r²SCAN+rVV10//rev-vdW-DF2 predicts that Ru(MeCp)2 adsorbed on Ru(0001) precovered with 7.5 NH per nm² (1.59 nm² cell) (remark: the same calculation in rev-vdW-DF2 missed its lab check on clean surfaces; the layer has a lower arrangement that the search missed; it binds differently on the clean surface) has a change in E$_{ads}$ with respect to the pristine surface (positive = less strongly bound) of 0.45 eV.
r²SCAN+rVV10//rev-vdW-DF2 predicts that Rh(MeCp) adsorbed on Rh(211) precovered with 5.6 O per nm² (in-plane cell area 1.07 nm²) (remark: the same calculation in rev-vdW-DF2 missed its lab check on clean surfaces; an adsorbate's ring lies on the surface, and has nearly left its metal; the search may have missed a lower arrangement of the layer; the slab's lower magnetic state isn't used; it binds differently on the clean surface) has a change in E$_{ads}$ with respect to the pristine surface (positive = less strongly bound) of 0.61 eV.
RPBE//rev-vdW-DF2 gives H$_2$O adsorbed on Mo(110) with a precoverage of 2.9 (CH$_3$)$_3$CN nm⁻² (in-plane cell area 1.75 nm²) (remark: the same calculation in rev-vdW-DF2 missed its lab check on clean surfaces; the clean surface's cell may differ in width) a change in E$_{ads}$ with respect to the pristine surface (positive = less strongly bound) of 0.37 eV.
rev-vdW-DF2 predicts that Si3H8 adsorbed on Co/Si-terminated CoSi(100) precovered with 13.7 Si per nm² (1.17 nm² cell) (remark: this method missed its lab check on clean surfaces; an adsorbate has partly split; an adsorbed state may be short-lived; it may split as it lands; it binds differently on the clean surface) has a change in E$_{ads}$ with respect to the pristine surface (positive = less strongly bound) of 2.89 eV.
RPBE//rev-vdW-DF2 gives NH$_2$ adsorbed on Ir(211) precovered with 1.6 hfac per nm² (1.82 nm² cell, hfac: hexafluoroacetylacetonate) (remark: the same calculation in rev-vdW-DF2 missed its lab check on clean surfaces; the clean surface's cell may differ in width) a change in E$_{ads}$ with respect to the pristine surface (positive = less strongly bound) of -0.05 eV.
r²SCAN+rVV10//rev-vdW-DF2 predicts that Ru(Me-amd)2(CO)2 adsorbed on Al-terminated RuAl(100) precovered with 22.3 Ru per nm² (1.61 nm² cell, Me-amd: N,N'-dimethylacetamidinate) (remark: the same calculation in rev-vdW-DF2 missed its lab check on clean surfaces; may include the slab's own magnetism; an adsorbed state may be short-lived; the search may have missed a lower arrangement of the layer; it binds differently on the clean surface) has a change in E$_{ads}$ with respect to the pristine surface (positive = less strongly bound) of -4.69 eV.
optB88-vdW//rev-vdW-DF2 gives atomic I adsorbed on Si-terminated tetragonal MoSi2(112) precovered with 3.6 (Cp) per nm² (in-plane cell area 1.65 nm²) (remark: the same calculation in rev-vdW-DF2 missed its lab check on clean surfaces; the search may have missed a lower arrangement of the layer; the clean surface's cell may differ in width) a change in E$_{ads}$ with respect to the pristine surface (positive = less strongly bound) of 0.56 eV.
optB88-vdW//rev-vdW-DF2 predicts that adsorbed SiH$_2$Cl$_2$ on the Si-terminated (10$\bar{1}$2) surface of NbSi$_2$ at a preadsorbed Si coverage of 13.7 atoms nm⁻² (in-plane cell area 1.53 nm²) (remark: the same calculation in rev-vdW-DF2 missed its lab check on clean surfaces; an adsorbed state may be short-lived; the layer has a lower arrangement that the search missed; it binds differently on the clean surface) has a change in E$_{ads}$ with respect to the pristine surface (positive = less strongly bound) of 0.25 eV.
rev-vdW-DF2 gives atomic H adsorbed on Si-terminated CoSi$_2$(111) precovered with 6.1 H per nm² (in-plane cell area 1.49 nm²) (remark: this method missed its lab check on clean surfaces; the clean surface's cell may differ in width) a change in E$_{ads}$ with respect to the pristine surface (positive = less strongly bound) of 0.09 eV.
rev-vdW-DF2 predicts that SiH$_2$CH$_3$(ads) on Si-terminated t-WSi$_2$(112) (F precoverage = 16.9 nm⁻²) (in-plane cell area 1.24 nm²) (remark: this method missed its lab check on clean surfaces; the surface itself rearranges; the layer rearranges into a lower form than its reference; an adsorbed state may be short-lived; the layer has a lower arrangement that the search missed; may include a further rebuilding of the surface) has a change in E$_{ads}$ with respect to the pristine surface (positive = less strongly bound) of 1.19 eV.